Computed values

With r2SCAN-L, we obtain for neutral interstitial N in MgRuAs in Pnma (24-atom simulation cell) a near-Fermi-level density of states (DOS, window half-width ≈ 0.4 eV) of 0.419 states/eV per atom.

With BEEF-vdW, we obtain for W2Rh9Ga in P4/mmm a near-Fermi-level density of states (DOS, window half-width ≈ 0.4 eV) of 0.712 states/eV per atom.

With OFR2, we obtain for Y substituting for Zr in ZrNiCuSi2 in I-4m2 (1 in 5) a near-Fermi-level density of states (DOS, window half-width ≈ 0.4 eV) of 0.327 states/eV per atom.

With BEEF-vdW, we obtain for CdRh4Zn2Ge in P4/mmm a near-Fermi-level density of states (DOS, window half-width ≈ 0.4 eV) of 0.372 states/eV per atom.

With HISS, we obtain for Zr3Nb2MoN6 in P-6m2 a near-Fermi-level density of states (DOS, window half-width ≈ 0.4 eV) of 0.339 states/eV per atom.

Calculations on a neutral Ga-on-Zr antisite (11-fold site) in Zr5Ga2Sb in Fmmm (32-atom simulation cell) with PBEsol yield a near-Fermi-level density of states (DOS, window half-width ≈ 0.4 eV) of 0.999 states/eV per atom.

With r2SCAN, we obtain for substitutional Pd on the Rh site in V4Rh4Co in I4/mmm (1/12 substitution) a near-Fermi-level density of states (DOS, window half-width ≈ 0.4 eV) of 1.034 states/eV per atom.

Calculations on La2Ag2O5 in C2/m with PBEsol yield a near-Fermi-level density of states (DOS, window half-width ≈ 0.4 eV) of 0.223 states/eV per atom.